Calculated properties

Q: What does HSE06+D3(BJ) give for Pt4S5Se3 in Pm, monoclinic (remark: doubtful: it relaxed to a cell whose proportions differ from the given one's by over 8%)?
A: The enthalpy of formation is -0.50 eV/atom.

Q: What does WC give for Hg2SeTe in I-42d (remark: doubtful: it includes the strain energy of another functional's geometry)?
A: The enthalpy of formation is -0.18 eV/atom.

Task: estimate the optB86b-vdW result for Pb4MgS5 in R-3m (remark: doubtful: it includes the strain energy of another functional's geometry).
Answer: enthalpy of formation -0.84 eV/atom

Q: What does r2SCAN give for MoIrNiZn in I-4m2?
A: The enthalpy of formation is -0.13 eV/atom.

Q: What does LDA give for HgSnBi2 in I-42d, tetragonal (remark: doubtful: it includes the strain energy of another functional's geometry)?
A: The enthalpy of formation is 0.14 eV/atom.

Q: What does PBEsol give for RuPdNi2Si2 in P4mm, tetragonal?
A: The enthalpy of formation is -0.61 eV/atom.

Q: What does HSE06 give for TiRh5 in Cmmm, orthorhombic?
A: The enthalpy of formation is -0.52 eV/atom.

Q: What does r2SCAN give for Rb2KAlF6 in P-3m1, trigonal?
A: The enthalpy of formation is -3.38 eV/atom.

Task: estimate the LDA result for Ga2SbBi in I-42d.
Answer: enthalpy of formation -0.06 eV/atom

Q: What does SCAN+rVV10 give for Ba2GeO4 in Fddd?
A: The enthalpy of formation is -2.75 eV/atom.

Q: What does r2SCAN+rVV10 give for BGaAl3As5 in Imm2, orthorhombic?
A: The enthalpy of formation is -0.34 eV/atom.

Q: What does MS2 give for barium tritelluride in Cmcm, orthorhombic (remark: doubtful: it includes the strain energy of another functional's geometry)?
A: The enthalpy of formation is -0.89 eV/atom.

Task: estimate the PET-MAD-S 1.6 (machine-learned potential) result for RbNaTeI6 in P312, trigonal (remark: doubtful: it relaxed to a cell whose proportions differ from the given one's by over 8%).
Answer: enthalpy of formation -0.95 eV/atom

Task: estimate the WC result for Ag3In2 in P-3m1, trigonal (remark: doubtful: it includes the strain energy of another functional's geometry).
Answer: enthalpy of formation -0.02 eV/atom

Task: estimate the LDA result for Hf2Ta2CN3 in Cmmm (remark: doubtful: it includes the strain energy of another functional's geometry).
Answer: enthalpy of formation -1.50 eV/atom

Task: estimate the r2SCAN+D3(BJ) result for Nb3VSe10 in Pm, monoclinic.
Answer: enthalpy of formation -0.57 eV/atom

Q: What does r2SCAN give for Pb4HgS5 in R-3m, rhombohedral?
A: The enthalpy of formation is -0.56 eV/atom.

Task: estimate the PBEsol result for ScBiAs2O8 in Pnc2, orthorhombic.
Answer: enthalpy of formation -1.78 eV/atom

Q: What does optB86b-vdW give for PbGe2Si5 in R3m, rhombohedral (remark: doubtful: it includes the strain energy of another functional's geometry)?
A: The enthalpy of formation is 0.19 eV/atom.

Task: estimate the PET-OMat-S (machine-learned potential) result for PdRhIn2 in P4/mmm, tetragonal.
Answer: enthalpy of formation -0.44 eV/atom

Task: estimate the BEEF-vdW result for SrCaZn2Sn2 in P3m1.
Answer: enthalpy of formation -0.50 eV/atom

Task: estimate the N12 result for PdPtAgZn in I4/mmm, tetragonal.
Answer: enthalpy of formation -0.35 eV/atom

Q: What does rev-vdW-DF2 give for LiCuAl2Se4 in I-4, tetragonal?
A: The enthalpy of formation is -0.86 eV/atom.

Q: What does PET-MAD-S 1.6 (machine-learned potential) give for In4AuCu in I422, tetragonal?
A: The enthalpy of formation is -0.09 eV/atom.